Computed values

According to r2SCAN, an In atom (bonded to 4 O at 2.07 to 2.12 Å) in amorphous In-Ga oxide (In:Ga = 2:1) (defect-free, quenched sample 2) (remark: such values missed their lab check, which had only other elements; a learned potential made the glass; the sign means little, as η is near 1) has a ¹¹⁵In quadrupole coupling C_Q (eQV_zz/h) of -171 MHz and an EFG tensor asymmetry of 0.95.
At the transition-state theory on r2SCAN+rVV10 level, the reaction Ru(dmbd)(CO)3 → Ru(dmbd)(CO)2* + CO* (Ru(dmbd)(CO)3 = tricarbonyl(2,3-dimethylbutadiene)ruthenium) at a full inhibitor layer of pyridine (bound by pyridine → C5H4N* + ½ H2; 4.7 per nm²) on clean (111) surface of copper (in-plane cell area 1.48 nm², pressure of the gas 10 Pa) (remark: not checked against measurements; from a constrained structure, not a true saddle; with estimated vibrations) shows a log10 of the attempt frequency for reaction from the adsorbed state in s⁻¹ at 250 °C of 11.1 and a log10 of the surface reaction rate constant relative to the adsorbed state, k in s⁻¹, T = 250 °C of -22.9.